tetragonal Pd3Pt3Fe2 in No. 99, (001) biaxial strain, ε_∥ = +2.4%, ε_⊥ = 0
functional: PBEsol
remark: doubtful
ΔE vs. the undeformed cell: 23.10 meV per atom

tetragonal Ru2SrBaO6 in No. 123, +2% strain applied along the [110] axis
functional: SevenNet-0 (machine-learned potential)
ΔE vs. the undeformed cell: 2.248 meV per atom
uniaxial normal stress (compression negative): 2.789 GPa

trigonal Zn3S2Se in No. 156, -1.2% (11-20) biaxial strain
functional: PET-MAD-S 1.6 (machine-learned potential)
ΔE vs. the undeformed cell: 2.391 meV per atom
average of the two in-plane principal stresses (tension taken as positive): -1.607 GPa

tetragonal ZnMgF4 in No. 113, +3% (001) biaxial strain
functional: PET-OMat-S (machine-learned potential)
ΔE vs. the undeformed cell: 8.811 meV per atom
average of the two in-plane principal stresses (tension taken as positive): 3.794 GPa